DFT results

* SiC (No. 186), Nb_Si at the C-core 90° Shockley partial in the basal plane, 4H polytype, Burgers vector 1/3⟨1-100⟩, line along ⟨11-20⟩, glide plane (0001), core structure: glide set, with the double-period reconstruction, one defect per 12.3 Å of line: HSE06 on r2SCAN geometries (remark: the same calculation in r2SCAN missed its lab check in Si) binding energy to the dislocation (positive = attractive) at a Fermi level 0.49 eV above the VBM 0.94 eV, binding energy to the dislocation (positive = attractive) at a Fermi level 2.91 eV above the VBM 2.91 eV